CaIn2Te4 [I422] | HSE06 | calculated smallest direct gap 1.695 eV | hole mass (harmonic mean over directions) 0.274 m_e
tetragonal Sc2Sr2O5 [P4/mmm], uniaxial [100] strain of -3%, laterally clamped | DD-RSH-CAM | calculated smallest direct gap 4.885 eV
trigonal InSbSSe2 [P3m1], uniaxial [11-20] strain of -1% | r²SCAN+rVV10 | median energy of the optical transitions 3.436 eV
trigonal Ni2CuCo7 [P3m1] | r2SCAN | formation energy 0.01 eV per atom